According to DFT-r2SCAN, a Zn atom (bonded to 4 O; 3.59 Å from the defect) at interstitial H (charge -1; as a hydroxyl; nearest metals Ga at 2.4 Å, Zn at 2.4 Å, Zn at 2.8 Å, Zn at 3.0 Å and Zn at 3.1 Å) in amorphous gallium zinc oxide with an atomic Ga:Zn ratio of 1:5 (remark: such values missed their lab check; a learned potential made the glass; metals trap two of the electrons, and in HSE06 such forms are almost never as stable as charge +1; includes a lasting rearrangement of the glass) has a zinc-67 quadrupolar coupling C_Q of 21.6 MHz and a quadrupolar asymmetry parameter η_Q of 0.47.

According to r2SCAN+rVV10, the etch step (*Ge)3Ge(NH2) + HCl(g) → (*Ge)2GeCl(NH2) + *GeH (HCl breaking the Ge-Ge back bond) on Ge(111), with one H on each top Ge atom (1.25 nm² cell) (remark: this method missed its lab check on barriers; a higher saddle may lie on the way) has an intrinsic barrier from the adsorbed state of 1.98 eV, an energy of the transition state relative to the isolated reactants of 1.28 eV and a transition-state energy relative to the final state, E_TS − E_FS of 1.00 eV.

At the RPBE on r2SCAN geometries level, a Li-for-Zr substitution in ZrB2 in P6/mmm (remark: not checked against measurements; may not be converged with the cell's size) shows a heat of solution of lithium (references: bulk Li and bulk Zr) of 2.90 eV.

According to rev-vdW-DF2, the decomposition of adsorbed Mo(cyclo[CCHCHCHCHCH]) to an adsorbed molybdenum atom and adsorbed cyclo[CCHCHCHCHCH] on the silicon-terminated (110) surface of Mo5Si3 (remark: this method missed its lab check; DFT didn't follow the whole path; the saddle is mainly another motion than the bond's breaking) has a transition-state energy relative to the adsorbed reactant of 2.29 eV.

According to HSE06 ΔSCF on r2SCAN+rVV10 geometries, a surface C atom (bonded to 3 H, and to S of the adsorbate; 1.8 Å below the adsorbate-free surface's top heavy atom) beside reacted SOCl2 (turned into CH3Cl2OS (with CH3 from the slab, on Si)) on α-cristobalite SiO2(101) with 2.4 OSiMe3 and 2.4 OH per nm² (coverage 0.61 per nm²) (remark: its lab check passed, but had no case like this; one of several forms of this termination; other products may be lower) has a C 1s BE (vs. E_vac of the adsorbate-free surface, one-point calibration to experiment) of 290.25 eV.

At the optB88-vdW on rev-vdW-DF2 geometries level, an ordered monolayer of the carboxylic acid C12H25NO2 (R-COOH → RCOO* + ½ H2, R = 11-aminoundecyl) on bare W(110) (remark: this kind of calculation missed its lab check; at one density or more, a carboxylate has bent over, and binds through its carbon too) shows an energetically most favorable coverage on a per-molecule basis (out of 3.54, 4.04 and 4.72) of 3.54 molecules/nm².

At the r2SCAN on HSE06 geometries level, Pd on C's site in C in Fd-3m (charge -2, spin 1, about C3v symmetry, nucleus: C with 4 C at 1.47 to 1.56 Å, 2.66 Å from the atom with the most spin, mean of 3 alike) shows a spin-up minus spin-down electron count in the atom's Voronoi cell of -0.005 electrons.

According to HSE06 on r2SCAN geometries, an O atom (bonded to 2 Ga and 1 Zn; to 2 Ga and 2 Zn without the defect; 2.90 Å from the defect) at an O vacancy (charge 0; the missing O was bonded to 3 Ga; nearest metals Ga at 1.6 Å, Ga at 1.7 Å, Zn at 3.4 Å, Zn at 3.4 Å and Ga at 3.5 Å) in amorphous Ga-Zn oxide (Ga:Zn = 2:1) (remark: such values missed their lab check; a learned potential made the glass; includes a lasting rearrangement of the glass) has an oxygen-17 quadrupolar coupling C_Q of 4.26 MHz.

According to HSE06 ΔSCF on r2SCAN geometries, a Ti-for-Si substitution next to a Mg-for-Si substitution in 4H-SiC in P6_3mc (4H polytype, charge -2, on the Si site with 4 C at 1.88 to 1.89 Å, atom: Mg with 4 C at 2.08 to 2.09 Å, part of the defect) (remark: such values missed their lab check, which had only other elements; the frozen core may make Mg's shifts 10 to 20% too large) has a Mg 2p core-level binding energy shift relative to substitutional Mg on the Si site in charge state -2 of 0.15 eV.

According to DFT-HSE06, a Se-for-O substitution in molybdite (MoO3) (Wyckoff position 4c, coordinated by 1 Mo at an average distance of 1.67 Å) (remark: a less sure level; the host's gap is unsure) has a (4+/3+) defect level above the top of the valence band of 1.60 eV, a (4+/3+) defect level below the bottom of the conduction band of 1.92 eV, a (3+/2+) defect level above the top of the valence band of 2.00 eV, a (3+/2+) defect level below the bottom of the conduction band of 1.52 eV, a (2+/0) defect level above the top of the valence band of 2.20 eV and a (2+/0) defect level below the bottom of the conduction band of 1.32 eV.

According to DFT-r2SCAN, 3C-SiC (F-43m) with Pb on 6.25% of the Si sites (3.0×10²¹ cm⁻³) (periodic array of neutral dopants, at the undoped r2SCAN lattice, no spin-orbit coupling) (remark: not checked against measurements) has a mean energy of the Pb s level in the conduction band (above the valence band edge) of 4.53 eV, a bottom of the Pb s level in the conduction band (above the valence band edge) of 3.95 eV, a top of the Pb s level in the conduction band (above the valence band edge) of 4.92 eV, a filling of the Pb s level in the conduction band of 0.0 % and a share on Pb of the Pb s level in the conduction band of 32 %.

According to DFT-r2SCAN, an In atom (bonded to 5 O and 1 H; to 6 O without the defect; 2.01 Å from the defect) at an O vacancy holding one H (charge -1; as H on metal; the missing O was bonded to 2 In and 2 Ga; nearest metals Ga at 1.9 Å, In at 2.1 Å, In at 2.2 Å, Ga at 2.3 Å and Ga at 3.6 Å) in amorphous indium gallium oxide with an atomic In:Ga ratio of 1:1 (remark: not checked against measurements; a learned potential made the glass; metals trap two of the electrons, and in HSE06 such forms are almost never as stable as charge +1; without the cell's charged background, about 0.2 eV higher per unit of positive charge; with the core hole its sign may differ) has an In 1s XPS binding energy shift (initial-state approximation) referenced to the mean of all In sites in the defect-free film of -0.27 eV and an In 1s binding energy shift in the initial-state approximation, relative to the same atom without the defect of 0.26 eV.

According to DFT-r2SCAN, 4H-SiC (P63mc) with Mn on 2.78% of the Si sites (1.3×10²¹ cm⁻³) (periodic array of neutral dopants, site beside 4 C (quasi-cubic), at the undoped r2SCAN lattice, site symmetry 3m, no spin-orbit coupling) (remark: not checked against measurements; another form is close in energy, and other methods may prefer it) has a shift due to doping of the lowest-energy majority-spin level arising from the splitting of the valence band maximum (VBM) of -0.124 eV, a spectral weight of the lowest majority-spin VBM-derived level of 83 %, a ΔE on doping, 2nd-lowest split VBM level (majority spin) of 1.539 eV and a majority-spin spectral weight of the second-lowest level of the split valence band edge of 11 %.

At the DFT-HSE06 level, Te on O's site in bixbyite In2O3 in Ia-3 (net spin 1 μB at charge +3 and 0 μB at charge +2, in a metastable form at charge +3) (remark: it has rearranged away from the named sites; one charge is never the lowest (negative U)) shows a (3+/2+) defect level above the top of the valence band of 0.74 eV and a (3+/2+) defect level below the bottom of the conduction band of 1.86 eV.

According to RPBE//rev-vdW-DF2, SiH3SiH2 adsorbed on Si-terminated tetragonal MoSi2(112) precovered with 1.8 C6H6 per nm² (cell cross-section 1.65 nm^2) (remark: the same calculation in rev-vdW-DF2 missed its lab check on clean surfaces) has a ΔE_f [SiH4(g)/H2(g) reference] of 0.03 eV.

At the r2SCAN on HSE06 geometries level, a N-for-O substitution next to an Ag-for-Zn substitution in wurtzite ZnO (charge -1, spin 1/2, about C3v symmetry, nucleus: N with 3 Zn at 1.92 Å and 1 Ag at 2.14 Å, part of the defect and with the most spin) (remark: in a test radical the isotropic part was over 25% off the all-electron value) shows an a_iso(¹⁴N) of 38.8 MHz and an axial part b of the ¹⁴N hyperfine interaction (A∥ = a_iso + 2b) of 25.6 MHz.

At the r2SCAN on r2SCAN+rVV10 geometries level, one triplet O2 molecule in amorphous Al3O3N (at one cell's bottleneck, centred 1.4 Å from the nearest atom of the undisturbed glass, closest contact O to Al 2.03 Å) (remark: not checked against measurements; a learned potential made the glass; bonds of the glass change; the search can miss sites where the gas takes an electron or reacts; for the intact gas, which may also react with the glass; the gas reacts beyond the saddle; the gas is partly an ion, which semilocal DFT favours; some of the gas's spin passes to the glass) shows an overall permeation barrier along the optimal minimum-energy path (MEP) through the glass, referenced to the isolated gas species of 4.50 eV.

At the r2SCAN with HSE06 band edges level, an Ir-for-B substitution in cubic BP (at the chemical-potential limit giving the lowest formation energy, Δμ(Ir) = -1.08 eV, Δμ(B) = -0.26 eV (elemental references)) (remark: not checked against measurements) shows an E_form at the VBM (q = +2) of 2.70 eV, an E_form at the VBM (q = +1) of 3.08 eV, an E_form at the VBM (q = 0) of 4.05 eV, an E_form at the VBM (q = -1) of 5.97 eV and a defect formation energy with E_F halfway between the VBM and CBM of 4.05 eV.

According to rev-vdW-DF2, CH3CH(CH3)OH adsorbed on Ru(0001) precovered with 1.3 hfac per nm² (1.59 nm² cell, hfac: hexafluoroacetylacetonate) (remark: this method missed its lab check on clean surfaces; the clean surface's cell may differ in width) has a shift in adsorption energy vs. the clean surface (positive if weaker) of -0.49 eV.

At the HSE06 on r2SCAN geometries level, an O atom (bonded to 2 In and 1 Zn; 1.65 Å from the defect) at interstitial H (charge +1; as a hydroxyl; nearest metals Zn at 2.2 Å, Zn at 2.5 Å, In at 2.6 Å, In at 2.6 Å and In at 2.8 Å) in amorphous indium zinc oxide with an atomic In:Zn ratio of 1:2 (remark: such values missed their lab check; a learned potential made the glass) shows an oxygen-17 quadrupolar coupling C_Q of 3.85 MHz.

At the r2SCAN on HSE06 geometries level, the Cu interstitial next to a Sr-for-Hf substitution in monoclinic HfO2 in P2_1/c (charge 0, spin 1/2, about C1 symmetry, nucleus: O with 1 Cu at 1.93 Å and 3 Hf at 2.12 to 2.21 Å, 1.93 Å from the atom with the most spin) shows a spin-up minus spin-down electron count in the atom's Voronoi cell of 0.104 electrons.

According to DD-PBE0 on HSE06 geometries, P on Si's site next to a vacancy of Hf in HfSiO4 in I41/amd (charge 0, spin 1/2, about C1 symmetry, nucleus: O with 1 Si at 1.63 Å and 2 Hf at 2.11 to 2.26 Å, 2.85 Å from the atom with the most spin) (remark: this charge is never the stable one) has an isotropic hyperfine interaction with the oxygen-17 nucleus of -3.45 MHz, a ¹⁷O dipolar hyperfine coupling T (A∥ = a_iso + 2T) of -2.82 MHz, a C_Q(¹⁷O) of 2.92 MHz and a spin-up minus spin-down electron count in the atom's Voronoi cell of 0.013 electrons.

At the DFT-PBEsol level, titanium-doped o-Hf0.5Zr0.5O2 (Pbcn), dopant content 12.5% of cation sites (polar-phase (111) in-plane lattice, ε_∥ = +2%, this phase in its lowest-energy epitaxial orientation, single quasirandom Hf14Zr14Ti4O64 supercell) (remark: not checked against measurements) shows a short lattice constant of the pseudocubic cell of 4.975 Å, an intermediate pseudocubic lattice constant of 5.145 Å and a length of the longest pseudocubic cell edge of 5.498 Å.

At the r2SCAN+rVV10 level, a Ga atom (in Cl2Ga; bonded to 2 Cl, and to Co and Si of the surface) of reacted GaCl3 (split into Cl2Ga (on Co and Si) and Cl (on Co and Si)) on (111)-oriented CoSi2 with a bare surface ending in the atomic planes Si, Co, Si (adsorbed at a surface density of 0.91 × 10¹⁴ per cm²) (remark: other products may be lower) shows a minimum Ga–Cl bond length of 2.11 Å, a d_max(Ga–Cl) of 2.54 Å, a distance from adsorbate Ga to the bonded surface Co atom of 2.27 Å, a distance from adsorbate Ga to the bonded surface Si atom of 2.64 Å and a z coordinate relative to the highest non-hydrogen atom of the slab without adsorbate of 1.7 Å.